DFT results

| formula | case | functional | remark | 0/-1 trap level above the valence band edge of 4H-SiC [eV] |
|---|---|---|---|---|
| a C dangling bond (backed by three Si) near the interface of SiO2 on the polar faces of 4H-SiC (model 3) | 1.0 Å into the 4H-SiC from interface 2, the C face, (000-1), of 4H-SiC against SiO2 | TASK | one site in one model; the same calculation in HSE06 failed its lab check | 1.45 |